When HgY (Pm-3m, #221) is calculated with phonons alone in r2SCAN, at 300 K, the mean free path of conduction electrons at 300 K with the r2SCAN meta-GGA is 4.6 nm.
We ran phonons alone in r2SCAN, at 300 K on L12 scandium trialuminide (Pm-3m, #221) and found that its mean free path of conduction electrons at 300 K with the r2SCAN meta-GGA is 22.6 nm.
When Ni6LiSi4 (P-6m2, #187) is calculated with phonons alone in r2SCAN, at 300 K, the mean free path of conduction electrons at 300 K with the r2SCAN meta-GGA is 8.8 nm.
When Hf3ZrN (Pm) is calculated with phonons alone in r2SCAN, at 300 K, the mean free path of conduction electrons at 300 K with the r2SCAN meta-GGA is 6.8 nm.